DFT results

r²SCAN+rVV10 gives Ge2Se3Sn2Te (Pm, #6) a calculated band gap of 0.62 eV. DFT-HSE06 predicts that Pb8SSe3Te4 (R-3m, #166) has a calculated smallest direct gap of 0.950 eV and a hole mass (harmonic mean over directions) of 0.127 m_e.